Relaxed structures from a DFT study of these cases:
- a 2-atom Zn cluster on W(110), with half a layer of O in threefold hollows (2×1)
- a single Zn adatom on W(110), with half a layer of O in threefold hollows (2×1)
- a 3-atom Zn cluster on W(110), with half a layer of O in threefold hollows (2×1)
- a 4-atom Zn cluster on W(110), with half a layer of O in threefold hollows (2×1)
- a 5-atom Zn cluster on W(110), with half a layer of O in threefold hollows (2×1)
- a 6-atom Zn cluster on W(110), with half a layer of O in threefold hollows (2×1)

They can include metastable forms and reference structures, such as a clean host or a free molecule. Learned potentials proposed many of the starting structures, and made any amorphous part.

A slab (O8W64Zn), relaxed in r2SCAN+rVV10 with the first 32 atoms held:
73
Lattice="10.9511 0 0 -3.6504 10.3248 0 0 0 26.4" pbc="T T F"
W 0.913 1.291 2
W 3.65 1.291 2
W 6.388 1.291 2
W 9.126 1.291 2
W 0 3.872 2
W 2.738 3.872 2
W 5.476 3.872 2
W 8.213 3.872 2
W -0.913 6.453 2
W 1.825 6.453 2
W 4.563 6.453 2
W 7.301 6.453 2
W -1.825 9.034 2
W 0.913 9.034 2
W 3.65 9.034 2
W 6.388 9.034 2
W 0 0 4.235
W 2.738 0 4.235
W 5.476 0 4.235
W 8.213 0 4.235
W -0.913 2.581 4.235
W 1.825 2.581 4.235
W 4.563 2.581 4.235
W 7.301 2.581 4.235
W -1.825 5.162 4.235
W 0.913 5.162 4.235
W 3.65 5.162 4.235
W 6.388 5.162 4.235
W -2.738 7.744 4.235
W 0 7.744 4.235
W 2.738 7.744 4.235
W 5.476 7.744 4.235
W 0.898 1.295 6.484
W 3.635 1.306 6.468
W 6.366 1.309 6.507
W 9.103 1.3 6.456
W -0.015 3.877 6.49
W 2.723 3.884 6.469
W 5.467 3.886 6.5
W 8.196 3.881 6.456
W -0.918 6.458 6.495
W 1.81 6.461 6.464
W 4.565 6.471 6.483
W 7.285 6.468 6.454
W -1.835 9.042 6.491
W 0.894 9.045 6.459
W 3.639 9.046 6.498
W 6.369 9.05 6.452
W 5.369 0.081 8.666
W 10.846 0.079 8.651
W 1.812 2.52 8.695
W 7.313 2.561 8.712
W 4.446 2.668 8.723
W 9.936 2.674 8.657
W 0.927 5.139 8.728
W 6.402 5.142 8.703
W 9.036 5.247 8.656
W 3.547 5.271 8.68
W 0.013 7.716 8.712
W 5.489 7.724 8.701
W 2.641 7.837 8.667
W 8.118 7.822 8.653
W -0.903 10.288 8.713
W 4.57 10.304 8.713
O 1.311 0.857 9.858
O 6.799 0.91 9.857
O 0.425 3.46 9.884
O 5.946 3.493 9.879
O -0.487 6.071 9.862
O 5.051 6.104 9.869
O -1.41 8.64 9.853
O 4.067 8.659 9.854
Zn 2.879 3.92 10.808

A slab (O8W64Zn), relaxed in RPBE with the first 32 atoms held:
73
Lattice="10.9511 0 0 -3.6504 10.3248 0 0 0 26.4" pbc="T T F"
W 0.913 1.291 2
W 3.65 1.291 2
W 6.388 1.291 2
W 9.126 1.291 2
W 0 3.872 2
W 2.738 3.872 2
W 5.476 3.872 2
W 8.213 3.872 2
W -0.913 6.453 2
W 1.825 6.453 2
W 4.563 6.453 2
W 7.301 6.453 2
W -1.825 9.034 2
W 0.913 9.034 2
W 3.65 9.034 2
W 6.388 9.034 2
W 0 0 4.235
W 2.738 0 4.235
W 5.476 0 4.235
W 8.213 0 4.235
W -0.913 2.581 4.235
W 1.825 2.581 4.235
W 4.563 2.581 4.235
W 7.301 2.581 4.235
W -1.825 5.162 4.235
W 0.913 5.162 4.235
W 3.65 5.162 4.235
W 6.388 5.162 4.235
W -2.738 7.744 4.235
W 0 7.744 4.235
W 2.738 7.744 4.235
W 5.476 7.744 4.235
W 0.902 1.297 6.538
W 3.634 1.307 6.513
W 9.103 1.3 6.5
W -0.014 3.878 6.539
W 2.722 3.885 6.518
W 5.469 3.882 6.547
W 8.195 3.882 6.501
W -0.919 6.458 6.544
W 1.811 6.463 6.511
W 4.562 6.464 6.538
W 7.284 6.469 6.498
W -1.834 9.042 6.542
W 0.894 9.046 6.506
W 3.639 9.042 6.548
W 6.369 9.051 6.497
W 6.367 1.305 6.557
W 10.844 0.085 8.74
W 9.93 2.673 8.741
W 9.028 5.255 8.741
W 8.114 7.829 8.739
W 5.369 0.083 8.755
W 1.808 2.54 8.794
W 7.306 2.565 8.799
W 4.45 2.671 8.797
W 0.913 5.142 8.815
W 6.393 5.147 8.789
W 3.539 5.26 8.778
W 0.005 7.724 8.801
W 5.48 7.728 8.79
W 2.637 7.838 8.755
W -0.912 10.299 8.802
W 4.564 10.308 8.801
O 1.312 0.874 9.988
O 6.803 0.912 9.987
O 0.404 3.471 10.004
O 5.954 3.5 10.008
O -0.491 6.075 9.99
O 5.052 6.109 10
O -1.41 8.648 9.982
O 4.069 8.661 9.985
Zn 2.988 3.915 11.088

A slab (O8W64Zn), relaxed in PBEsol with the first 32 atoms held:
73
Lattice="10.9511 0 0 -3.6504 10.3248 0 0 0 26.4" pbc="T T F"
W 0.913 1.291 2
W 3.65 1.291 2
W 6.388 1.291 2
W 9.126 1.291 2
W 0 3.872 2
W 2.738 3.872 2
W 5.476 3.872 2
W 8.213 3.872 2
W -0.913 6.453 2
W 1.825 6.453 2
W 4.563 6.453 2
W 7.301 6.453 2
W -1.825 9.034 2
W 0.913 9.034 2
W 3.65 9.034 2
W 6.388 9.034 2
W 0 0 4.235
W 2.738 0 4.235
W 5.476 0 4.235
W 8.213 0 4.235
W -0.913 2.581 4.235
W 1.825 2.581 4.235
W 4.563 2.581 4.235
W 7.301 2.581 4.235
W -1.825 5.162 4.235
W 0.913 5.162 4.235
W 3.65 5.162 4.235
W 6.388 5.162 4.235
W -2.738 7.744 4.235
W 0 7.744 4.235
W 2.738 7.744 4.235
W 5.476 7.744 4.235
W 9.104 1.3 6.446
W 8.196 3.881 6.447
W 7.286 6.469 6.445
W 6.37 9.051 6.443
W 0.899 1.294 6.473
W 3.634 1.306 6.458
W 6.365 1.307 6.497
W -0.015 3.878 6.481
W 2.721 3.885 6.459
W 5.468 3.883 6.487
W -0.919 6.458 6.486
W 1.81 6.464 6.456
W 4.565 6.469 6.47
W -1.835 9.041 6.482
W 0.895 9.046 6.452
W 3.637 9.046 6.487
W 10.85 0.085 8.634
W 9.936 2.677 8.638
W 9.036 5.255 8.638
W 8.121 7.831 8.636
W 5.376 0.089 8.652
W 1.803 2.523 8.676
W 7.306 2.56 8.69
W 4.454 2.672 8.698
W 0.922 5.139 8.709
W 6.394 5.14 8.679
W 3.555 5.28 8.656
W 0.01 7.718 8.692
W 5.482 7.723 8.676
W 2.644 7.846 8.651
W -0.905 10.291 8.691
W 4.567 10.304 8.69
O 1.323 0.859 9.841
O 6.817 0.91 9.842
O -0.481 6.07 9.844
O -1.4 8.642 9.834
O 4.083 8.661 9.837
O 0.418 3.461 9.865
O 5.953 3.494 9.861
O 5.059 6.105 9.851
Zn 2.911 3.904 10.767

A slab (O8W64Zn2), relaxed in r2SCAN+rVV10 with the first 32 atoms held:
74
Lattice="10.9511 0 0 -3.6504 10.3248 0 0 0 26.4" pbc="T T F"
W 0.913 1.291 2
W 3.65 1.291 2
W 6.388 1.291 2
W 9.126 1.291 2
W 0 3.872 2
W 2.738 3.872 2
W 5.476 3.872 2
W 8.213 3.872 2
W -0.913 6.453 2
W 1.825 6.453 2
W 4.563 6.453 2
W 7.301 6.453 2
W -1.825 9.034 2
W 0.913 9.034 2
W 3.65 9.034 2
W 6.388 9.034 2
W 0 0 4.235
W 2.738 0 4.235
W 5.476 0 4.235
W 8.213 0 4.235
W -0.913 2.581 4.235
W 1.825 2.581 4.235
W 4.563 2.581 4.235
W 7.301 2.581 4.235
W -1.825 5.162 4.235
W 0.913 5.162 4.235
W 3.65 5.162 4.235
W 6.388 5.162 4.235
W -2.738 7.744 4.235
W 0 7.744 4.235
W 2.738 7.744 4.235
W 5.476 7.744 4.235
W 0.905 1.29 6.481
W 3.642 1.3 6.471
W 6.374 1.306 6.512
W 9.105 1.299 6.456
W -0.009 3.876 6.492
W 2.723 3.889 6.463
W 5.467 3.892 6.5
W 8.199 3.885 6.456
W -0.916 6.455 6.496
W 1.812 6.463 6.465
W 4.571 6.479 6.48
W 7.286 6.468 6.453
W -1.835 9.031 6.485
W 0.9 9.046 6.47
W 3.632 9.053 6.507
W 6.373 9.054 6.455
W 8.119 7.821 8.648
W 5.363 0.081 8.736
W 10.851 0.081 8.651
W 1.789 2.512 8.662
W 7.32 2.55 8.709
W 4.457 2.696 8.703
W 9.937 2.665 8.655
W 0.955 5.125 8.746
W 6.409 5.139 8.705
W 9.047 5.242 8.657
W 3.563 5.279 8.673
W 0.025 7.695 8.722
W 5.484 7.718 8.698
W 2.643 7.84 8.676
W -0.915 10.255 8.701
W 4.572 10.299 8.716
O 1.349 0.853 9.878
O 6.851 0.906 9.889
O 0.434 3.447 9.878
O 6.004 3.511 9.883
O -0.486 6.047 9.866
O 5.064 6.099 9.875
O -1.41 8.583 9.86
O 4.076 8.655 9.864
Zn 3.013 3.818 10.804
Zn 3.741 1.318 10.854

A slab (O8W64Zn2), relaxed in r2SCAN+rVV10 with the first 32 atoms held:
74
Lattice="10.9511 0 0 -3.6504 10.3248 0 0 0 26.4" pbc="T T F"
W 0.913 1.291 2
W 3.65 1.291 2
W 6.388 1.291 2
W 9.126 1.291 2
W 0 3.872 2
W 2.738 3.872 2
W 5.476 3.872 2
W 8.213 3.872 2
W -0.913 6.453 2
W 1.825 6.453 2
W 4.563 6.453 2
W 7.301 6.453 2
W -1.825 9.034 2
W 0.913 9.034 2
W 3.65 9.034 2
W 6.388 9.034 2
W 0 0 4.235
W 2.738 0 4.235
W 5.476 0 4.235
W 8.213 0 4.235
W -0.913 2.581 4.235
W 1.825 2.581 4.235
W 4.563 2.581 4.235
W 7.301 2.581 4.235
W -1.825 5.162 4.235
W 0.913 5.162 4.235
W 3.65 5.162 4.235
W 6.388 5.162 4.235
W -2.738 7.744 4.235
W 0 7.744 4.235
W 2.738 7.744 4.235
W 5.476 7.744 4.235
W 0.902 1.288 6.486
W 3.637 1.301 6.471
W 6.369 1.31 6.509
W 9.11 1.31 6.455
W -0.008 3.871 6.483
W 2.728 3.88 6.471
W 5.461 3.886 6.513
W 8.192 3.88 6.456
W -0.923 6.458 6.493
W 1.809 6.469 6.464
W 4.555 6.473 6.501
W 7.286 6.465 6.455
W -1.829 9.037 6.497
W 0.899 9.044 6.468
W 6.373 9.049 6.453
W 3.657 9.06 6.481
W 10.856 0.078 8.648
W 5.38 0.096 8.678
W 1.821 2.514 8.703
W 7.311 2.557 8.717
W 4.45 2.663 8.736
W 9.939 2.659 8.651
W 0.875 5.093 8.665
W 6.407 5.132 8.709
W 9.022 5.246 8.654
W 3.543 5.278 8.702
W 0.04 7.706 8.747
W 5.495 7.72 8.705
W 8.134 7.822 8.658
W 2.649 7.86 8.674
W -0.889 10.277 8.724
W 4.57 10.299 8.698
O 1.326 0.839 9.862
O 6.813 0.912 9.864
O 0.431 3.435 9.88
O 5.938 3.486 9.89
O -0.484 6.028 9.878
O 5.091 6.091 9.884
O -1.401 8.627 9.866
O 4.149 8.68 9.875
Zn 2.118 6.389 10.809
Zn 2.849 3.889 10.856

A slab (O8W64Zn2), relaxed in RPBE with the first 32 atoms held:
74
Lattice="10.9511 0 0 -3.6504 10.3248 0 0 0 26.4" pbc="T T F"
W 0.913 1.291 2
W 3.65 1.291 2
W 6.388 1.291 2
W 9.126 1.291 2
W 0 3.872 2
W 2.738 3.872 2
W 5.476 3.872 2
W 8.213 3.872 2
W -0.913 6.453 2
W 1.825 6.453 2
W 4.563 6.453 2
W 7.301 6.453 2
W -1.825 9.034 2
W 0.913 9.034 2
W 3.65 9.034 2
W 6.388 9.034 2
W 0 0 4.235
W 2.738 0 4.235
W 5.476 0 4.235
W 8.213 0 4.235
W -0.913 2.581 4.235
W 1.825 2.581 4.235
W 4.563 2.581 4.235
W 7.301 2.581 4.235
W -1.825 5.162 4.235
W 0.913 5.162 4.235
W 3.65 5.162 4.235
W 6.388 5.162 4.235
W -2.738 7.744 4.235
W 0 7.744 4.235
W 2.738 7.744 4.235
W 5.476 7.744 4.235
W 0.905 1.293 6.538
W 3.635 1.301 6.517
W 9.108 1.309 6.497
W -0.007 3.874 6.53
W 2.726 3.882 6.52
W 8.191 3.881 6.498
W -0.922 6.459 6.539
W 1.809 6.47 6.509
W 4.554 6.468 6.548
W 7.284 6.467 6.498
W -1.831 9.038 6.544
W 0.898 9.045 6.513
W 3.652 9.053 6.532
W 6.371 9.051 6.496
W 6.369 1.305 6.556
W 5.462 3.884 6.559
W 10.851 0.085 8.733
W 9.932 2.667 8.732
W 9.016 5.251 8.735
W 8.124 7.83 8.739
W 5.374 0.092 8.763
W 1.814 2.533 8.8
W 7.303 2.563 8.8
W 4.452 2.659 8.815
W 0.874 5.11 8.765
W 6.395 5.14 8.793
W 3.536 5.272 8.789
W 0.017 7.714 8.827
W 5.485 7.726 8.79
W 2.637 7.846 8.771
W -0.904 10.29 8.812
W 4.561 10.304 8.783
O 1.317 0.856 9.992
O 6.81 0.913 9.988
O 0.412 3.452 10
O 5.947 3.493 10.018
O -0.501 6.038 9.998
O 5.095 6.1 10.014
O -1.408 8.635 9.994
O 4.147 8.685 10.002
Zn 2.999 3.817 11.108
Zn 2.209 6.381 11.064

A slab (O8W64Zn2), relaxed in PBEsol with the first 32 atoms held:
74
Lattice="10.9511 0 0 -3.6504 10.3248 0 0 0 26.4" pbc="T T F"
W 0.913 1.291 2
W 3.65 1.291 2
W 6.388 1.291 2
W 9.126 1.291 2
W 0 3.872 2
W 2.738 3.872 2
W 5.476 3.872 2
W 8.213 3.872 2
W -0.913 6.453 2
W 1.825 6.453 2
W 4.563 6.453 2
W 7.301 6.453 2
W -1.825 9.034 2
W 0.913 9.034 2
W 3.65 9.034 2
W 6.388 9.034 2
W 0 0 4.235
W 2.738 0 4.235
W 5.476 0 4.235
W 8.213 0 4.235
W -0.913 2.581 4.235
W 1.825 2.581 4.235
W 4.563 2.581 4.235
W 7.301 2.581 4.235
W -1.825 5.162 4.235
W 0.913 5.162 4.235
W 3.65 5.162 4.235
W 6.388 5.162 4.235
W -2.738 7.744 4.235
W 0 7.744 4.235
W 2.738 7.744 4.235
W 5.476 7.744 4.235
W 9.108 1.31 6.442
W 8.191 3.88 6.443
W 7.284 6.467 6.444
W 6.372 9.051 6.441
W 0.901 1.289 6.472
W 3.634 1.301 6.46
W 6.367 1.31 6.494
W -0.009 3.871 6.469
W 2.725 3.882 6.461
W 5.46 3.886 6.498
W -0.922 6.458 6.481
W 1.808 6.47 6.455
W 4.555 6.472 6.485
W -1.83 9.037 6.483
W 0.898 9.045 6.458
W 3.654 9.058 6.466
W 10.856 0.084 8.626
W 9.937 2.666 8.628
W 0.867 5.095 8.649
W 9.019 5.252 8.633
W 8.131 7.832 8.635
W 5.379 0.104 8.658
W 1.809 2.518 8.681
W 7.303 2.559 8.689
W 4.456 2.668 8.709
W 6.4 5.135 8.684
W 3.547 5.288 8.681
W 0.03 7.706 8.723
W 5.487 7.723 8.678
W 2.652 7.869 8.654
W -0.898 10.281 8.699
W 4.561 10.304 8.671
O 1.331 0.845 9.842
O 6.822 0.917 9.842
O -1.396 8.629 9.844
O 0.423 3.436 9.859
O 5.946 3.489 9.867
O -0.492 6.031 9.856
O 5.097 6.097 9.863
O 4.153 8.685 9.854
Zn 2.909 3.857 10.817
Zn 2.144 6.367 10.775

A slab (O8W64Zn3), relaxed in r2SCAN+rVV10 with the first 32 atoms held:
75
Lattice="10.9511 0 0 -3.6504 10.3248 0 0 0 26.4" pbc="T T F"
W 0.913 1.291 2
W 3.65 1.291 2
W 6.388 1.291 2
W 9.126 1.291 2
W 0 3.872 2
W 2.738 3.872 2
W 5.476 3.872 2
W 8.213 3.872 2
W -0.913 6.453 2
W 1.825 6.453 2
W 4.563 6.453 2
W 7.301 6.453 2
W -1.825 9.034 2
W 0.913 9.034 2
W 3.65 9.034 2
W 6.388 9.034 2
W 0 0 4.235
W 2.738 0 4.235
W 5.476 0 4.235
W 8.213 0 4.235
W -0.913 2.581 4.235
W 1.825 2.581 4.235
W 4.563 2.581 4.235
W 7.301 2.581 4.235
W -1.825 5.162 4.235
W 0.913 5.162 4.235
W 3.65 5.162 4.235
W 6.388 5.162 4.235
W -2.738 7.744 4.235
W 0 7.744 4.235
W 2.738 7.744 4.235
W 5.476 7.744 4.235
W 0.9 1.305 6.513
W 3.635 1.309 6.453
W 6.383 1.288 6.485
W 9.117 1.294 6.473
W -0.016 3.893 6.511
W 2.718 3.883 6.453
W 5.472 3.876 6.486
W 8.202 3.885 6.462
W -0.918 6.481 6.495
W 1.809 6.466 6.452
W 4.554 6.459 6.493
W 7.287 6.472 6.466
W 3.643 9.03 6.488
W 6.378 9.044 6.478
W -1.828 9.067 6.492
W 0.898 9.054 6.452
W 5.383 0.077 8.647
W 4.458 2.653 8.648
W 10.845 0.092 8.748
W 1.841 2.549 8.713
W 7.276 2.522 8.676
W 9.93 2.685 8.705
W 0.935 5.131 8.707
W 6.369 5.093 8.68
W 3.55 5.237 8.655
W 9.025 5.271 8.693
W 0.011 7.717 8.7
W 2.653 7.825 8.65
W 8.114 7.852 8.689
W -0.906 10.296 8.7
W 4.568 10.256 8.713
W 5.514 7.691 8.751
O 1.378 0.911 9.892
O 6.823 0.853 9.88
O 5.899 3.438 9.866
O 0.512 3.504 9.888
O 4.974 6.016 9.873
O -0.372 6.09 9.884
O 4.067 8.579 9.874
O -1.325 8.677 9.881
Zn 7.744 6.278 10.847
Zn 9.219 1.324 10.877
Zn 8.542 3.799 10.931

A slab (O8W64Zn3), relaxed in RPBE with the first 32 atoms held:
75
Lattice="10.9511 0 0 -3.6504 10.3248 0 0 0 26.4" pbc="T T F"
W 0.913 1.291 2
W 3.65 1.291 2
W 6.388 1.291 2
W 9.126 1.291 2
W 0 3.872 2
W 2.738 3.872 2
W 5.476 3.872 2
W 8.213 3.872 2
W -0.913 6.453 2
W 1.825 6.453 2
W 4.563 6.453 2
W 7.301 6.453 2
W -1.825 9.034 2
W 0.913 9.034 2
W 3.65 9.034 2
W 6.388 9.034 2
W 0 0 4.235
W 2.738 0 4.235
W 5.476 0 4.235
W 8.213 0 4.235
W -0.913 2.581 4.235
W 1.825 2.581 4.235
W 4.563 2.581 4.235
W 7.301 2.581 4.235
W -1.825 5.162 4.235
W 0.913 5.162 4.235
W 3.65 5.162 4.235
W 6.388 5.162 4.235
W -2.738 7.744 4.235
W 0 7.744 4.235
W 2.738 7.744 4.235
W 5.476 7.744 4.235
W 3.633 1.309 6.496
W 6.384 1.292 6.533
W 9.115 1.296 6.522
W 2.716 3.884 6.494
W 5.472 3.877 6.532
W 8.201 3.886 6.51
W -0.92 6.473 6.544
W 1.807 6.467 6.495
W 4.554 6.461 6.538
W 7.286 6.471 6.512
W 3.644 9.034 6.538
W 6.377 9.046 6.525
W -1.832 9.06 6.542
W 0.895 9.054 6.493
W 0.901 1.301 6.559
W -0.018 3.887 6.56
W 5.376 0.085 8.728
W 4.453 2.662 8.728
W 3.544 5.244 8.735
W 2.646 7.834 8.733
W 10.845 0.088 8.827
W 7.275 2.535 8.777
W 1.831 2.556 8.795
W 9.927 2.672 8.793
W 0.924 5.138 8.792
W 6.359 5.109 8.77
W 9.016 5.264 8.79
W 0.005 7.723 8.785
W 5.494 7.704 8.833
W 8.108 7.836 8.782
W -0.913 10.3 8.784
W 4.561 10.276 8.811
O 1.386 0.916 10.018
O 6.802 0.867 10.002
O 0.514 3.511 10.016
O 5.89 3.45 9.989
O 4.963 6.028 9.995
O -0.368 6.099 10.015
O 4.056 8.594 10.003
O -1.326 8.68 10.007
Zn 9.362 1.258 11.122
Zn 7.8 6.262 11.09
Zn 8.65 3.764 11.224

A slab (O8W64Zn3), relaxed in PBEsol with the first 32 atoms held:
75
Lattice="10.9511 0 0 -3.6504 10.3248 0 0 0 26.4" pbc="T T F"
W 0.913 1.291 2
W 3.65 1.291 2
W 6.388 1.291 2
W 9.126 1.291 2
W 0 3.872 2
W 2.738 3.872 2
W 5.476 3.872 2
W 8.213 3.872 2
W -0.913 6.453 2
W 1.825 6.453 2
W 4.563 6.453 2
W 7.301 6.453 2
W -1.825 9.034 2
W 0.913 9.034 2
W 3.65 9.034 2
W 6.388 9.034 2
W 0 0 4.235
W 2.738 0 4.235
W 5.476 0 4.235
W 8.213 0 4.235
W -0.913 2.581 4.235
W 1.825 2.581 4.235
W 4.563 2.581 4.235
W 7.301 2.581 4.235
W -1.825 5.162 4.235
W 0.913 5.162 4.235
W 3.65 5.162 4.235
W 6.388 5.162 4.235
W -2.738 7.744 4.235
W 0 7.744 4.235
W 2.738 7.744 4.235
W 5.476 7.744 4.235
W 3.633 1.309 6.441
W 2.717 3.884 6.44
W 1.808 6.467 6.441
W 0.895 9.054 6.439
W 0.898 1.304 6.498
W 6.381 1.287 6.472
W 9.114 1.295 6.463
W -0.018 3.893 6.497
W 5.472 3.874 6.474
W 8.2 3.885 6.454
W -0.92 6.479 6.48
W 4.555 6.459 6.481
W 7.286 6.471 6.457
W 3.642 9.031 6.474
W 6.376 9.045 6.467
W -1.831 9.066 6.476
W 5.382 0.082 8.624
W 4.456 2.662 8.626
W 3.548 5.244 8.633
W 2.65 7.831 8.627
W 10.849 0.098 8.721
W 7.268 2.521 8.66
W 1.834 2.553 8.685
W 9.936 2.693 8.685
W 0.928 5.135 8.682
W 6.359 5.094 8.663
W 9.03 5.279 8.679
W 0.003 7.721 8.672
W 5.502 7.692 8.726
W 8.117 7.858 8.667
W -0.913 10.3 8.673
W 4.557 10.259 8.692
O 5.894 3.437 9.848
O 1.388 0.915 9.867
O 6.814 0.853 9.859
O 0.522 3.509 9.868
O 4.971 6.021 9.852
O -0.366 6.097 9.864
O 4.071 8.583 9.853
O -1.32 8.682 9.858
Zn 9.288 1.285 10.837
Zn 7.743 6.277 10.81
Zn 8.566 3.777 10.88

A slab (O8W64Zn4), relaxed in r2SCAN+rVV10 with the first 32 atoms held:
76
Lattice="10.9511 0 0 -3.6504 10.3248 0 0 0 26.4" pbc="T T F"
W 0.913 1.291 2
W 3.65 1.291 2
W 6.388 1.291 2
W 9.126 1.291 2
W 0 3.872 2
W 2.738 3.872 2
W 5.476 3.872 2
W 8.213 3.872 2
W -0.913 6.453 2
W 1.825 6.453 2
W 4.563 6.453 2
W 7.301 6.453 2
W -1.825 9.034 2
W 0.913 9.034 2
W 3.65 9.034 2
W 6.388 9.034 2
W 0 0 4.235
W 2.738 0 4.235
W 5.476 0 4.235
W 8.213 0 4.235
W -0.913 2.581 4.235
W 1.825 2.581 4.235
W 4.563 2.581 4.235
W 7.301 2.581 4.235
W -1.825 5.162 4.235
W 0.913 5.162 4.235
W 3.65 5.162 4.235
W 6.388 5.162 4.235
W -2.738 7.744 4.235
W 0 7.744 4.235
W 2.738 7.744 4.235
W 5.476 7.744 4.235
W 0.896 1.303 6.519
W 3.63 1.299 6.459
W 6.384 1.293 6.468
W 9.118 1.307 6.465
W -0.006 3.89 6.501
W 2.722 3.883 6.459
W 5.461 3.879 6.492
W 8.2 3.892 6.462
W -0.907 6.473 6.475
W 1.812 6.468 6.458
W 4.553 6.46 6.504
W 7.286 6.462 6.466
W -1.843 9.05 6.507
W 0.897 9.05 6.461
W 3.649 9.034 6.476
W 6.378 9.044 6.467
W 7.262 2.514 8.647
W 5.358 0.094 8.655
W 10.839 0.09 8.725
W 1.84 2.549 8.718
W 4.458 2.673 8.659
W 9.924 2.67 8.724
W 0.924 5.121 8.71
W 6.423 5.127 8.743
W 3.568 5.241 8.671
W 9.037 5.287 8.67
W -0.001 7.696 8.71
W 5.499 7.707 8.722
W 2.631 7.814 8.672
W 8.121 7.843 8.681
W -0.905 10.294 8.727
W 4.558 10.257 8.666
O 1.368 0.896 9.894
O 6.853 0.893 9.877
O 0.512 3.488 9.897
O 5.914 3.453 9.88
O 4.99 6.047 9.871
O -0.425 6.053 9.893
O -1.399 8.644 9.894
O 4.118 8.598 9.899
Zn 8.458 3.796 10.789
Zn 1.441 8.921 10.924
Zn 9.078 1.268 10.972
Zn 3.422 10.197 11.834

A slab (O8W64Zn4), relaxed in r2SCAN+rVV10 with the first 32 atoms held:
76
Lattice="10.9511 0 0 -3.6504 10.3248 0 0 0 26.4" pbc="T T F"
W 0.913 1.291 2
W 3.65 1.291 2
W 6.388 1.291 2
W 9.126 1.291 2
W 0 3.872 2
W 2.738 3.872 2
W 5.476 3.872 2
W 8.213 3.872 2
W -0.913 6.453 2
W 1.825 6.453 2
W 4.563 6.453 2
W 7.301 6.453 2
W -1.825 9.034 2
W 0.913 9.034 2
W 3.65 9.034 2
W 6.388 9.034 2
W 0 0 4.235
W 2.738 0 4.235
W 5.476 0 4.235
W 8.213 0 4.235
W -0.913 2.581 4.235
W 1.825 2.581 4.235
W 4.563 2.581 4.235
W 7.301 2.581 4.235
W -1.825 5.162 4.235
W 0.913 5.162 4.235
W 3.65 5.162 4.235
W 6.388 5.162 4.235
W -2.738 7.744 4.235
W 0 7.744 4.235
W 2.738 7.744 4.235
W 5.476 7.744 4.235
W 9.113 1.31 6.449
W 8.197 3.886 6.449
W 0.907 1.286 6.488
W 3.641 1.298 6.478
W 6.385 1.32 6.488
W -0.006 3.869 6.483
W 2.729 3.877 6.474
W 5.463 3.888 6.509
W -0.924 6.454 6.48
W 1.812 6.464 6.465
W 4.547 6.476 6.514
W 7.28 6.467 6.453
W -1.83 9.036 6.494
W 0.899 9.047 6.469
W 6.37 9.048 6.453
W 3.649 9.062 6.498
W 9.95 2.66 8.646
W 9.021 5.238 8.645
W 5.38 0.104 8.689
W 10.861 0.082 8.652
W 1.828 2.51 8.711
W 7.313 2.551 8.694
W 4.46 2.665 8.739
W 0.89 5.096 8.691
W 6.401 5.134 8.71
W 3.541 5.263 8.7
W -0.001 7.668 8.707
W 5.495 7.717 8.719
W 2.614 7.839 8.695
W 8.115 7.823 8.655
W -0.886 10.276 8.743
W 4.569 10.293 8.693
O 1.333 0.832 9.879
O 6.903 0.941 9.878
O 0.431 3.426 9.883
O 5.954 3.491 9.883
O -0.51 6 9.882
O 5.082 6.09 9.897
O -1.419 8.588 9.885
O 4.224 8.678 9.988
Zn 1.156 9.029 10.811
Zn 2.918 3.821 10.869
Zn 2.253 6.267 10.918
Zn 3.315 8.325 11.796

A slab (O8W64Zn4), relaxed in r2SCAN+rVV10 with the first 32 atoms held:
76
Lattice="10.9511 0 0 -3.6504 10.3248 0 0 0 26.4" pbc="T T F"
W 0.913 1.291 2
W 3.65 1.291 2
W 6.388 1.291 2
W 9.126 1.291 2
W 0 3.872 2
W 2.738 3.872 2
W 5.476 3.872 2
W 8.213 3.872 2
W -0.913 6.453 2
W 1.825 6.453 2
W 4.563 6.453 2
W 7.301 6.453 2
W -1.825 9.034 2
W 0.913 9.034 2
W 3.65 9.034 2
W 6.388 9.034 2
W 0 0 4.235
W 2.738 0 4.235
W 5.476 0 4.235
W 8.213 0 4.235
W -0.913 2.581 4.235
W 1.825 2.581 4.235
W 4.563 2.581 4.235
W 7.301 2.581 4.235
W -1.825 5.162 4.235
W 0.913 5.162 4.235
W 3.65 5.162 4.235
W 6.388 5.162 4.235
W -2.738 7.744 4.235
W 0 7.744 4.235
W 2.738 7.744 4.235
W 5.476 7.744 4.235
W 0.902 1.302 6.496
W 3.633 1.305 6.456
W 6.376 1.295 6.495
W 9.11 1.304 6.457
W -0.02 3.884 6.501
W 2.722 3.885 6.47
W 5.45 3.876 6.486
W 8.196 3.881 6.463
W -0.921 6.46 6.501
W 1.812 6.463 6.467
W 4.558 6.457 6.492
W 7.287 6.465 6.466
W -1.821 9.046 6.49
W 0.898 9.048 6.456
W 3.654 9.047 6.485
W 6.376 9.05 6.455
W 5.383 0.084 8.668
W 10.862 0.086 8.661
W 1.832 2.546 8.718
W 7.31 2.542 8.712
W 4.456 2.662 8.659
W 9.928 2.668 8.663
W 0.902 5.119 8.714
W 6.365 5.089 8.677
W 3.544 5.27 8.722
W 8.998 5.253 8.718
W 0.017 7.718 8.704
W 5.474 7.72 8.704
W 8.103 7.849 8.671
W 2.647 7.851 8.664
W -0.899 10.303 8.698
W 4.577 10.295 8.703
O 1.341 0.9 9.861
O 6.805 0.894 9.856
O 0.409 3.448 9.87
O 5.882 3.43 9.865
O -0.463 6.044 9.921
O -1.296 8.673 9.949
O 4.132 8.668 9.883
O 5.119 6.059 9.982
Zn 7.186 6.524 10.763
Zn 2.192 6.327 10.868
Zn -1.909 7.723 11.709
Zn 0.365 7.058 12.237
